Simulation summary

[PBE] (010) orthorhombic Pt₅NiGe₃Si surface [Amm2], film thickness 3.5 Å (remark: doubtful: it includes the strain energy of another functional's geometry): surface formation energy = 0.8 J m-2
[r²SCAN] (112̄0) AlB2-type lutetium diboride surface, film thickness 11.3 Å: surface formation energy = 2.6 J m-2
[SevenNet-0 (machine-learned potential)] (101̄0) cinnabar-type mercury telluride surface, film thickness 13.0 Å: surface formation energy = 0.0 J m-2
[r²SCAN] (100) orthorhombic ordered Hf₀.₇₅Zr₀.₂₅N surface [Imm2], film thickness 6.3 Å (remark: doubtful: it includes the strain energy of another functional's geometry): surface formation energy = 2.6 J m-2
[PET-MAD-S 1.6 (machine-learned potential)] (100) orthorhombic LaTiSi₂ surface [Pmn2₁], film thickness 5.6 Å: surface formation energy = 1.1 J m-2
[PBEsol] Mo2SiGe [P21], (100) surface, 9.9 Å film (remark: doubtful: it includes the strain energy of another functional's geometry): surface formation energy = 2.0 J m-2
[PBE] (101̄1) rhombohedral IrPd surface [R3̄m], film thickness 4.8 Å: surface formation energy = 1.9 J m-2
[EAM (force field)] (001) orthorhombic Fe₂CoNi surface [Cmcm], film thickness 4.0 Å: surface formation energy = 1.7 J m-2
[LDA] (112̄0) hexagonal HfVN₂ surface [P6̄m2], film thickness 7.1 Å (remark: doubtful: it includes the strain energy of another functional's geometry): surface formation energy = 2.0 J m-2
[LDA] (110) tetragonal ScGaAl₂P₄ surface [P4/mmm], film thickness 12.9 Å (remark: doubtful: it includes the strain energy of another functional's geometry): surface formation energy = 0.8 J m-2
[PBEsol] β-MnO2 [P42/mnm], (100) surface, 11.1 Å film (remark: not the ground state; doubtful: it includes the strain energy of another functional's geometry): surface formation energy = 1.1 J m-2
[r²SCAN] (010) orthorhombic lithium indium diselenide surface, film thickness 8.4 Å: surface formation energy = 0.4 J m-2